Computed values

(Mg, Si)-codoped w-AlN with Mg on 8.33% and Si on 8.33% of cation sites, (0001) film, -2% biaxial strain, one Al40Mg4Si4N48 SQS by r2SCAN+rVV10 (remark: not checked against measurements) → open-circuit LA velocity along c, vL^D 11.41 km/s